Calculated properties

Cr_Mo with an adjacent S vacancy in freestanding single-layer 2H-MoS2; HSE06 (remark: such sites, shapes and spins missed their lab check); distance from the Cr atom to its nearest neighbour, S (charge +1): 2.29 Å; Bader charge of the Cr atom (charge +1): 1.17 e; distance from the Cr atom to its nearest neighbour, S (charge 0): 2.29 Å; Bader charge of the Cr atom (charge 0): 1.18 e; distance from the Cr atom to its nearest neighbour, S (charge -1): 2.29 Å; Bader charge of the Cr atom (charge -1): 1.17 e
wurtzite cadmium sulphide, Cr_{i} defect; r2SCAN+rVV10; distance from the Cr atom to its nearest neighbour, S (charge +3): 2.51 Å; distance from the Cr atom to its nearest neighbour, S (charge +2): 2.54 Å
1T-hafnium disulfide, Cr_{Hf} defect; r2SCAN+rVV10; distance from the Cr atom to its nearest neighbour, S (charge -1): 2.46 Å; displacement of the Cr atom from the lattice site (charge -1): 0.00 Å